Computed values

| crystal | space group | case | method | remark | result |
|---|---|---|---|---|---|
| Ir | Fm-3m, no. 225 | cleavage fracture on a (111) plane decorated with Mn_Ir substitutional defects, Mn areal density 3.91 nm⁻², i.e. 1 per 4 in-plane primitive cells, uncharged cell, interlayer spacing 2.22 Å at the cut | r²SCAN | - | maximum local magnetic moment at large rigid separation 3.77 Bohr magnetons |
| RhAl | Pm-3m, no. 221 | isolated [110] nanowire with a diameter of 1.2 nm, made, 36-atom Al18Rh18 repeat unit | PBEsol on rescaled r2SCAN geometries | - | max. site magnetic moment 0.00 Bohr magnetons |
| TiSi2 | Cmcm, no. 63 | isolated [100] nanowire with a diameter of 1.36 nm, made, 36-atom Ti12Si24 repeat unit | RPBE on rescaled r2SCAN geometries | functionals differ widely on its moments; its moments gain little, and may vanish with more k-points | max. site magnetic moment 0.12 Bohr magnetons; minimum local magnetic moment (negative if antiparallel to the largest) 0.00 Bohr magnetons; net magnetic moment per 36-atom cell (sum of atomic moments) 0.33 Bohr magnetons |
| NbP | I4_1md, no. 109 | free-standing (112) nanofilm (thickness 1.09 nm), 10 atomic layers thick, inequivalent surfaces, Nb-terminated top covered by an ordered chlorine overlayer at 3.4 atoms nm⁻² | r²SCAN | magnetic here, unlike the bulk, perhaps spuriously; functionals differ widely on its moments | max. site magnetic moment 0.44 Bohr magnetons; minimum local magnetic moment (negative if antiparallel to the largest) -0.02 Bohr magnetons; net magnetic moment per 21-atom cell (sum of atomic moments) 0.72 Bohr magnetons |